crystal; symmetry; case; method; remark; formation energy [eV/atom]; measured
La2MnAlO6; No. 123; -; PBE; doubtful: it includes the strain energy of another functional's geometry; -2.85; -
GeBi2Sb2Se7; No. 156; -; rev-vdW-DF2; -; -0.31; -
InGaAl2P4; No. 111; -; MACE-MPA-0+D3(BJ) (machine-learned potential); -; -0.42; -
SrCd2Sb2; No. 164; -; PBE; -; -0.52; -
SnTi3C2Ge2; No. 156; -; SCAN; doubtful: it includes the strain energy of another functional's geometry; 0.20; -
Mn6IrFeN2; No. 225; -; SevenNet-l3i5 (machine-learned potential); -; -0.13; -
PbMg3Se2Te2; No. 6; -; SevenNet-l3i5 (machine-learned potential); -; -0.85; -
GaAlNAs; No. 160; -; PET-MAD-S 1.6 (machine-learned potential); -; -0.22; -
La2NiTiO6; No. 123; -; PBEsol; -; -2.90; -
Ta2WN3; No. 189; -; MS2; doubtful: it includes the strain energy of another functional's geometry; -0.85; -
SnPbSSe; No. 160; -; r2SCAN; -; -0.53; -
Y2GeSiO7; No. 8; -; LDA; doubtful: it includes the strain energy of another functional's geometry; -3.23; -
B1 indium nitride; -; -; r2SCAN; -; 0.07; InN (P63mc): formation enthalpy -4.8 kcal/mol, or -0.104 eV/atom (298 K)
SrGe6N8; Imm2; -; PET-MAD-S 1.6 (machine-learned potential); -; -0.36; -
thallium hexafluoroarsenate (TlAsF6); No. 148; -; r²SCAN+rVV10+SOC; -; -2.34; -
Pb2SSe; No. 156; -; PBEsol; -; -0.41; -
In3P2As; No. 156; -; r2SCAN; doubtful: it includes the strain energy of another functional's geometry; -0.38; -
Hf2VN3; No. 11; spin-polarized, FM; revTPSS; doubtful: it includes the strain energy of another functional's geometry; -1.57; -
Sn5ZnO6; No. 8; -; PBEsol; -; -1.26; -
InB5N4P2; No. 156; -; PBE+D3(BJ); -; 0.08; -
Te8S; No. 5; -; PBEsol; -; 0.01; -
Pd2MnNiO4; No. 12; -; PBEsol; doubtful: it includes the strain energy of another functional's geometry; -0.96; -
Ba2HfZrO6; No. 225; -; PBEsol; -; -3.44; -
Zn2SSe; No. 156; -; PBEsol; -; -0.73; -
NiPtCu; No. 156; -; PBEsol; -; -0.02; -
SbNbAs2Cl2; P3m1; -; PBE+D3(BJ); -; -0.30; -
SnGe3O4; No. 6; -; SevenNet-l3i5 (machine-learned potential); doubtful: it includes the strain energy of another functional's geometry; -1.12; -
Mg3ZnO4; No. 65; -; PBEsol; -; -2.43; -
BeZnSeTe; No. 156; -; optB88-vdW; -; -0.50; -
Fe2RhNi5; No. 47; -; PBE; -; -0.08; -
Ta2Te; P4/nmm; -; PET-OMAD-S (machine-learned potential); doubtful: it includes the strain energy of another functional's geometry; -0.23; -
Rb2CuSbBr6; No. 164; -; MACE-MPA-0 (machine-learned potential); -; -1.15; -